DFT results

Crystal	Symmetry	Method	Remark	Result	measured
orthorhombic RbAlH₂	Cmcm, No. 63	HSE06	-	volume 21.5 Å³ per atom	-
trigonal Ta₄C₃Sb₂	P3̄m1, No. 164	r2SCAN+rVV10	-	net moment 0.00 μB per atom	-
tetragonal Ti₂VC₃	I4/mmm, No. 139	r2SCAN	-	density 5.22 g/cm³; energy above competing phases 34 meV/atom; cohesive energy 6.97 eV/atom; states at Fermi level 0.33 per eV per atom	-
Mg5Ir2Pt	R-3m	r2SCAN	-	density 9.16 g/cm³; energy above competing phases 52 meV/atom; cohesive energy 4.02 eV/atom; states at Fermi level 0.28 per eV per atom	-
cubic Pb	Fm3̄m, No. 225	r2SCAN	-	density 11.04 g/cm³; energy above competing phases -2 meV/atom; cohesive energy 2.82 eV/atom; states at Fermi level 0.49 per eV per atom	density 11.3 g/cm³ (cubic close-packed), cohesive energy 2.04 eV per atom (sublimation energy)
cubic Rb₂KYF₆	Fm3̄m, No. 225	r2SCAN	-	computed band gap 7.01 eV	-
LiGaSi2O6	Ibam	r2SCAN	-	energy of formation -2.71 eV per atom	-
hexagonal Zr₆RuSn₂	P6̄2m, No. 189	PBEsol, harmonic	-	lowest optical phonon at Γ (negative if imaginary) by PBEsol 89 cm⁻¹; highest phonon at Γ without the LO shift by PBEsol 211 cm⁻¹; lowest phonon among the waves that double the cell (negative if imaginary) by PBEsol 53 cm⁻¹; most imaginary phonon (negative, or 0 if there is none) by PBEsol 0 cm⁻¹; top of the phonon spectrum by PBEsol 221 cm⁻¹; mean phonon frequency by PBEsol 139 cm⁻¹	-
orthorhombic La₂SeS₂	Pnma, No. 62	DD-r2SCANH with spin-orbit coupling	-	excess of the least direct gap over the band gap by DD-r2SCANH 0.00 eV	-
hexagonal LiLuTl	P6₃/mmc, No. 194	r2SCAN	-	net moment 0.00 μB per atom	-
cubic Na₂CrO₄	Fd3̄m, No. 227	r2SCAN+U	-	energy of formation -1.97 eV per atom	Na2CrO4 (Cmcm): formation enthalpy -317.6 kcal/mol (298 K)
trigonal RbLu(SeO₄)₂	P3̄m1, No. 164	r2SCAN	-	density 4.15 g/cm³; cohesive energy 4.40 eV/atom	-
orthorhombic LiEu₂NiN₂	Pmmm, No. 47	r2SCAN	-	net moment 2.17 μB per atom	-
hexagonal CePO₄	-	r2SCAN+U	the magnetic order is undecided	largest atomic moment 0.96 μB; magnetisation 0.04 T; lead of parallel spins over the best other order 0.0 meV per magnetic atom	-
monoclinic ClO₂F	Cc, No. 9	r2SCAN	-	energy of formation -0.25 eV per atom	-
hexagonal NbI₃	P6₃/mcm, No. 193	r2SCAN	-	energy of formation -0.61 eV per atom	-